Calculated properties

compound, symmetry, case, functional, remark, result
rock-salt magnesium oxide, -, "point defect Ti_Mg, overall spin moment 0 μB when the defect charge is +2, 1 μB when it is +1", r2SCAN meta-GGA, this method missed its lab check, charge-state transition level (2+/+) referenced to the VBM 2.59 eV; charge-state transition level (2+/+) under the CBM 3.10 eV
monoclinic ZrO2, P21/c, "N on O's site next to Ta on Zr's site, charge -1, spin 1/2, on the O site with 4 Zr at a mean 2.21 Å, about C1 symmetry, nucleus: Ta with 6 O at 2.06 to 2.26 Å and 1 N at 2.11 Å, part of the defect and with the most spin", PBEsol on HSE06 geometries, "transition-metal guests' couplings missed their lab check; the orbital term is left out, and may be large; the isotropic part lacks core polarization", A_dip(¹⁸¹Ta) (A∥ = A_iso + 2A_dip) 50.0 MHz
TiN (titanium nitride), #225, "ordered alloy with fluorine at a site fraction x = 1/8 on the nitrogen sublattice, neutral Ti8N7F cell of symmetry Fm-3m, in tension along [100], other stresses relaxed", RPBE, -, true tensile stress at 15% strain 21.0 GPa; true tensile stress at 17.5% strain 20.7 GPa
interstitial H near the interfaces of the Si(001)/SiO2/ZrO2 stack, -, "1.0 Å into amorphous ZrO2 from interface 3 (the second SiO2/ZrO2 interface), bonded to 1 O at charge +1 and to 2 Zr at charge -1", HSE06 hybrid DFT, "one site in one model; one charge is only metastable; the H stays a proton, with its electrons on the stack's own atoms; this method missed its lab check", "(+1/0) charge transition level above the Si VBM 1.87 eV; depth of the (+1/0) transition level below the Si conduction band edge -0.75 eV; ε(+1/0) − E_VBM, a-ZrO2 5.15 eV; conduction band minimum of amorphous ZrO2 minus the (+1/0) charge transition level -0.09 eV; ε(+1/0) − E_VBM, a-SiO2 5.72 eV; conduction band minimum of amorphous SiO2 minus the (+1/0) charge transition level 1.75 eV"
insertion channel of the gas-phase SiF2 + SiH(CH3)3 reaction leading to CH3SiH(CH3)SiF2CH3, -, -, CCSD(T)//ωB97X-D3(BJ), the same calculation in ωB97M-V missed its lab check on activation energies, "ΔH‡ (298 K, singlet path, vs. separated reactants) 132.9 kJ mol⁻¹"
defect-free freestanding 1H-WSe2 monolayer with one Ar atom on it, -, -, HSE06-D3(BJ) on r²SCAN+rVV10 geometries, "r2SCAN+rVV10 missed its lab check on the few such cases measured; bonds of the sheet break open; new bonds form within the sheet; partly strain, at r2SCAN+rVV10's lattice constant", permeation transition-state energy relative to the gas phase 9.84 eV
amorphous InGaZnO4 with a surface OH density of 6.9 nm⁻², -, "reaction O-H* + O-TiCl3* → (O)2TiCl2* + HCl (later ligand exchange; following O-H* + TiCl4 → O-TiCl3* + HCl; the grafted Ti is bonded to one O and one OH of the surface), cell area 1.16 nm²", RPBE//r²SCAN+rVV10, r2SCAN+rVV10 missed its lab check on barriers; one patch of a glass that a learned potential made, "activation energy 0.18 eV; reverse barrier height measured from the adsorbed product state 0.39 eV; overall barrier for reaction and desorption, taken as the largest uphill energy difference from any earlier to any later state 0.18 eV"
"amorphous mixed oxide of indium, gallium and zinc in the atomic proportions 1:1:2", -, "O atom (bonded to 2 In and 2 Zn; 2.81 Å from the defect) at an O vacancy with one H 2.4 Å away (charge -1; as H on metal; the missing O was bonded to 1 In, 1 Ga and 2 Zn; the metals nearest to the vacant site are Zn at 1.5 Å, Zn at 1.6 Å, In at 2.0 Å, Ga at 3.0 Å and Ga at 3.6 Å)", HSE06 on r²SCAN geometries, "such values missed their lab check; a learned potential made the glass; it may ionize in a larger cell; metals trap two of the electrons, and in HSE06 such forms are almost never as stable as charge +1; includes a lasting rearrangement of the glass", oxygen-17 quadrupolar coupling C_Q 2.53 MHz
F out-diffusion at the Co/Si-terminated CoSi2(110) surface, -, "4 F adatoms per cell (4.9 nm⁻²), the most weakly bound one resurfacing from its preferred site at most 2.15 Å deep to its preferred surface site while the rest remain adsorbed", r²SCAN+rVV10 on rescaled rev-vdW-DF2 geometries, "not checked against measurements; metastable, as a structure with a displaced host atom lies over 1 eV lower; not the effective barrier, as the route passes a lower minimum that would trap the atom", "transition-state energy relative to the initial state, excluding zero-point energy 0.47 eV"
rhombohedral perovskite lanthanum aluminate, -, "(Hf_Al–Sr_La) defect complex, charge state 0", r2SCAN meta-GGA, such values missed their lab check, "initial-state shift in O 1s core-electron binding energy (ΔCEBE) from its perfect-crystal value, for a single atom 1.6 Å from the defect center 0.25 eV; initial-state shift in O 1s core-electron binding energy (ΔCEBE) from its perfect-crystal value, for a single atom 1.8 Å from the defect center 0.33 eV; initial-state shift in O 1s core-electron binding energy (ΔCEBE) from its perfect-crystal value, for a single atom 1.9 Å from the defect center 0.38 eV; initial-state shift in O 1s core-electron binding energy (ΔCEBE) from its perfect-crystal value, for a single atom 3.0 Å from the defect center -0.19 eV; initial-state chemical shift of the O 1s binding energy with respect to the defect-free host, averaged over 2 atoms located 3.1 Å from the center of the defect -0.11 eV; initial-state shift in O 1s core-electron binding energy (ΔCEBE) from its perfect-crystal value, for a single atom 3.2 Å from the defect center 0.36 eV"
clean AlN(10-10), -, "reaction WF6 → WF5* + F* (dissociative adsorption), 0.93 nm² supercell", RPBE//r²SCAN+rVV10, not checked against measurements, adsorption energy before reaction (negative if bound) -2.30 eV
"bare 2×2-reconstructed Si(111) containing adatoms and rest atoms, following chlorine adsorption to 11.7 × 10¹⁴ cm⁻²", -, 1.53 nm² supercell, HSE06//r²SCAN+rVV10, "a rebuilt layer, which a real surface needn't reach; r2SCAN+rVV10 missed its lab check on level shifts", ΔE_vac vs. the unmodified surface (referenced to the potential deep in the slab) 1.23 eV
zinc-blende gallium phosphide, -, "(N_P–V_Ga) defect complex, charge -2, spin 1/2, about C1 symmetry, nucleus: P with 4 Ga at 2.36 to 2.41 Å, 3.96 Å from the atom with the most spin", DD-PBE0 on HSE06 geometries, -, net spin within the atom's Voronoi cell 0.040 electrons
3C-silicon carbide, #216, "(C_Si–V_Si) defect complex, 3C polytype, charge -1, spin 3/2, about Cs symmetry, nucleus: Si with 4 C at 1.87 to 1.91 Å, 1.89 Å from the atom with the most spin, mean of 2 alike", DD-PBE0 on HSE06 geometries, -, net spin within the atom's Voronoi cell 0.009 electrons
AlSb (aluminum antimonide), #216, "Sb-site O at the 90° Al-core Shockley partial, Burgers vector 1/6⟨112⟩, line along ⟨110⟩, glide plane (111), core structure: glide set, with the double-period reconstruction, one defect per 17.5 Å of line", r2SCAN meta-GGA, -, "d_min(O–X) in bulk, X = any neighboring atom, charge state -1 1.87 angstrom; Löwdin charge of O in the bulk, charge state -1 -0.82 e"
subsurface O interstitial in Ru(10-11), -, "weakest-bound of 7 O_ads per cell (10.6 nm⁻²) taken to its lowest-energy O_sub site ≤ 2.15 Å deep, the rest remaining O_ads", rev-vdW-DF2, this method missed its lab check on pure metals; a host atom moved far off its site, relative energy vs. surface O 2.25 eV
scission of surface-bound Ir(CH2CHCH2)(CO) into surface-bound Ir(CH2CHCH2) and CO on Ir(100), -, -, harmonic transition-state theory on optB88-vdW//rev-vdW-DF2, the same calculation in rev-vdW-DF2 missed its lab check on barriers, "200 °C forward rate constant, log10(k/s⁻¹) 10.5; 300 °C forward rate constant, log10(k/s⁻¹) 11.0; 400 °C forward rate constant, log10(k/s⁻¹) 11.4; log10 k_b (s⁻¹ per site, unit coverages) at 300 °C 9.6"
gas-phase reaction of MoOF4 with (CH3)3CNH2 giving MoO((CH3)3CNH)F3 and HF, -, -, PW6B95-D3(BJ)//ωB97X-D3(BJ), the same calculation in ωB97M-V missed its lab check on transition metals' reaction enthalpies, 298 K reaction enthalpy 1.6 kJ mol⁻¹
"amorphous mixed oxide of indium, gallium and zinc in the atomic proportions 3:2:1", -, "In atom (bonded to 5 O; 3.83 Å from the defect) at an O vacancy holding one H (charge -1; as H on metal; the missing O was bonded to 1 In, 1 Ga and 2 Zn; nearest metals Ga at 1.8 Å, Zn at 2.1 Å, In at 2.4 Å, Zn at 2.7 Å and Ga at 3.2 Å)", r2SCAN meta-GGA, "such values missed their lab check, which had only other elements; a learned potential made the glass; it may ionize in a larger cell; metals trap two of the electrons, and in HSE06 such forms are almost never as stable as charge +1; the sign means little, as η is near 1", ¹¹⁵In NMR quadrupolar coupling parameter C_Q 269 MHz; quadrupole asymmetry parameter η 0.92
post-reactive complex in the gas-phase reaction of InHCl2 with H2 to give InH2Cl and HCl, -, total electron spin 0, PW6B95-D3(BJ)//ωB97X-D3(BJ), not checked against measurements, "H(298 K) − ΣH(free reactants, 298 K) 71.3 kJ mol⁻¹"
"amorphous mixed oxide of indium, gallium and zinc in the atomic proportions 1:2:1", -, "O atom (bonded to 1 In and 2 Ga; 3.68 Å from the defect) at an O vacancy holding one H (charge +1; as H on metal; the missing O was bonded to 1 In and 2 Ga; nearest metals Ga at 1.8 Å, Ga at 2.2 Å, In at 3.3 Å, In at 3.4 Å and Ga at 3.5 Å)", LAK on r²SCAN geometries, such values missed their lab check; a learned potential made the glass, oxygen-17 quadrupolar coupling C_Q 4.94 MHz
"Ta-substituted β-Ga2O3 (C2/m, Ta on Ga sites, Ta/(Ta+Ga) = 4.17 at.%, 1.6×10²¹ cm⁻³)", -, "periodic neutral impurity centers of C_1h symmetry, 6 O in the first coordination shell, pristine r2SCAN lattice vectors, non-SOC calculation", TASK on r²SCAN geometries, not checked against measurements, calculated forbidden energy gap of the dopant-free host 4.058 eV
rocksalt-structured GaN with 37.5% of its cation sites taken by Zn and 12.5% by Mo, -, "relaxed lattice parameters and positions (zero stress), one Ga24Zn18Mo6N48 SQS, no configurational averaging", r²SCAN+rVV10, "this method missed its lab check; a structure wasn't relaxed in its final electronic state; a structure has almost no gap, so the k-mesh may be too coarse", relative energy (wurtzite phase = 0) 493.9 meV per formula unit
SiF(CH3)2* → Si(CH3)2* + F* on Pt(111), -, -, harmonic transition-state theory on RPBE//rev-vdW-DF2, -, "200 °C forward rate constant, log10(k/s⁻¹) -4.6; 300 °C forward rate constant, log10(k/s⁻¹) -1.6; 400 °C forward rate constant, log10(k/s⁻¹) 0.6; log10 k_b (s⁻¹ per site, unit coverages) at 300 °C 11.0"